First-principles data

Crystal, Space group, Functional, Remark, Energy of formation [eV per atom], measured
RhCr3, "Pm-3m, #221", PBEsol, -, 0.15, -
ordered InSe2.5S0.5, "P1, #1", r2SCAN+D3(BJ), -, -0.38, -
L12 HfPt3, Pm-3m, MS-PBEl, -, -1.16, HfPt3 (P63/mmc): formation enthalpy -1.33 eV/atom (298 K)
Cd2Pt, "Cmcm, #63", PBEsol, -, -0.23, -
Ta2VTiO8, "Imm2, #44", HSE06, -, -2.96, -
AlCuRu2, "Pmmm, #47", PBEsol, -, -0.04, -
Zn4CaSi3, "P4/mmm, #123", PET-OMat-S (machine-learned potential), -, -0.14, -
CaInCl3, Cmcm, r²SCAN, -, -2.04, -
W2P3, "P63/mmc, #194", vdW-DF-cx, -, -0.19, -
ZnK2Cs2As2, "R-3m, #166", PBEsol, -, -0.41, -
Ga4NAs2P, "P3m1, #156", revTPSS, doubtful: it includes the strain energy of another functional's geometry, -0.15, -
AgCsBr2, "P4/nmm, #129", PBEsol, -, -1.18, -